Calculated properties

rhombohedral ordered Sn0.25Si0.75 in R-3m, in the GeSi3 lattice by LDA -> c44 34.59 GPa, polycrystalline Poisson's ratio ν (Hill average) 0.356, longitudinal wave velocity of the polycrystalline aggregate 6.535 km/s, transverse acoustic velocity vT in polycrystalline form 3.093 km/s, Debye temperature (elastic) 379.7 K
tetragonal Cu2GaZn in P4/mmm by SevenNet-l3i5 (machine-learned potential) -> c44 14.23 GPa, polycrystalline Poisson's ratio ν (Hill average) 0.439, longitudinal wave velocity of the polycrystalline aggregate 3.999 km/s, transverse acoustic velocity vT in polycrystalline form 1.323 km/s, Debye temperature (elastic) 188.8 K